Computed values

When Mg4Ta2Pd3Pt3 (P4/mmm) (1 + 1 superlattice) is calculated with r2SCAN+SOC (remark: doubtful: it includes the strain energy of another functional's geometry), the E_f is -0.68 eV per atom.
We ran DFT (PBEsol) on orthorhombic SrRh2B2 (Fddd, #70) and found that its calculated band gap is 0.00 eV.
When tetragonal Ga2BiSb (P-4m2, #115) ((2+2) SL) is calculated with PET-OMAD-S (machine-learned potential), the mean atomic volume is 30.0 Å^3/atom.
We ran OFR2 on trigonal Co4PdPtNi6 (P3m1, #156) ((1+1) SL) (remark: doubtful: it includes the strain energy of another functional's geometry) and found that its E_f is 0.07 eV per atom.